Simulation summary

Formula & Case & Theory & Remark & Nuclear quadrupole coupling constant C_Q of ¹⁷O [MHz] \\
\hline
InGaZnO$_{4}$ quenched into the amorphous state at 3 K ps⁻¹ & O atom (bonded to 1 In and 2 Zn; to 1 In and 3 Zn without the defect; 3.57 Å from the defect) at interstitial H (charge -1; as a hydroxyl; nearest metals Ga at 2.3 Å, Zn at 2.5 Å, Zn at 2.6 Å, In at 3.0 Å and Zn at 3.1 Å) & LAK on r2SCAN geometries & such values missed their lab check; a learned potential made the glass; it may ionize in a larger cell; metals trap two of the electrons, and in HSE06 such forms are almost never as stable as charge +1 & 2.92 \\